* hydroxylated (101) surface of α-cristobalite SiO2, 4.9 OH nm⁻², all single silanols, reaction O-Mn(EtCp)* + HCOOH → O-Mn(O2CH)* + EtCpH (co-reactant's ligand exchange; following O-H* + Mn(EtCp)2 → O-Mn(EtCp)* + EtCpH; the grafted Mn is bonded to one O and one OH of the surface), 1.63 nm² surface cell: transition-state theory on rev-vdW-DF2//r²SCAN+rVV10 (remark: r2SCAN+rVV10 missed its lab check on barriers; the products lie above the transition state; this method's largest rise lies between other states) log10 of the rate constant of crossing the barrier in s⁻¹ (from the adsorbed state, 100 °C) 9.6, log10 of the rate constant of crossing the barrier in s⁻¹ (from the adsorbed state, 200 °C) 10.3, log10 of the rate constant of crossing the barrier in s⁻¹ (from the adsorbed state, 300 °C) 10.8, log10 of the rate constant of crossing the barrier in s⁻¹ (from the adsorbed state, 400 °C) 11.2